DFT results

Q: What does PBEsol give for CuGaSiSe4 in Aem2?
A: The ΔE vs. I-4 order is 37.78 meV/atom.

Q: What does PBEsol give for Ag2InAsS4 in Fmm2 (remark: doubtful: the cells may differ in a second way, such as a distortion that only some of them made, so their differences needn't come from the stated change)?
A: The ΔE vs. I-4 order is -14.08 meV/atom.

Q: What does r2SCAN give for KLaZrSnO6 in P-42c?
A: The ΔE vs. I-4 order is 8.274 meV/atom.

Task: estimate the HSE06 result for MgAl2Se4 in Ama2.
Answer: ΔE vs. I-4 order 38.59 meV/atom